Calculated properties

Sn on Si's site near the interface of SiO2 on the polar faces of 4H-SiC (1.2 Å into the amorphous SiO2 from interface 2, the C face, (000-1), of 4H-SiC against SiO2, at a site bonded to 1 C + 3 O, Fermi level at the VBM of 4H-SiC, against grey Sn and Si) was studied in HISS (remark: one site in one model; a hybrid's energy for a metal is a doubtful reference; not checked against measurements), where its E^f (q = 0) equals 5.62 eV.
Within RPBE//rev-vdW-DF2, CHCO on the Al/Ru-terminated (110) surface of RuAl (remark: the same calculation in rev-vdW-DF2 missed its lab check) is found to have an E_form (ref. CH4(g), H2O(g), H2(g)) of 3.32 eV.
Within r2SCAN+rVV10//rev-vdW-DF2, CH3C(O)2CHCO on Ir(100) (remark: the same calculation in rev-vdW-DF2 missed its lab check) is found to have an E_form (ref. CH4(g), H2O(g), H2(g)) of 4.07 eV.